Calculations on a Ru dopant on a Hf site (Ru_Hf) in monoclinic HfO2 [#14] (charge -3, spin 1/2, about C1 symmetry, nucleus: Ru with 4 O at 2.02 to 2.13 Å and 1 Hf at 2.67 Å, part of the defect and with the most spin) with r2SCAN on HSE06 geometries (remark: not checked against measurements; this charge is never the stable one) yield an e²Qq/h for ¹⁰¹Ru of -160 MHz.